compound, space group, case, theory, density of electronic states g(E) within roughly 0.4 eV on either side of the Fermi level [states/eV per atom]
CoAl, #166, -, TM, 0.472
W2ZnO4, #227, -2.25% biaxial (111) strain at constant perpendicular cell length, rev-vdW-DF2, 0.369
Zr8Co2NiPt, #89, -, AM05, 1.203
WPd4, #87, -, DFT (PBEsol), 0.691